Calculated properties

[r2SCAN-D4/SMD//B3LYP-D4] aqueous Si-Si cleavage reaction between HF and the Si(OH)3-SiH(SiH3)2 cluster model of silicon, 3 further explicit waters, etchant at 1 mol/L, associative path (remark: this method missed its lab check): ΔG‡(25 °C, largest rise from reactants or any earlier minimum) = 57.3 kJ mol⁻¹, log10 of the Eyring rate constant per bond (s⁻¹) at 25 °C and 1 M etchant = 2.8
[transition-state theory with Eckart tunneling on r2SCAN-D4//ωB97X-D3(BJ)] the gas-phase abstraction NbH3Cp2 + CH3 → NbH2Cp2 + CH4 (remark: not checked against measurements): log10 rate constant (cm3 molecule-1 s-1, 100 °C, high-P limit) = -12.9, log10 rate constant (cm3 molecule-1 s-1, 200 °C, high-P limit) = -12.8, log10 rate constant (cm3 molecule-1 s-1, 300 °C, high-P limit) = -12.7, log10 rate constant (cm3 molecule-1 s-1, 400 °C, high-P limit) = -12.7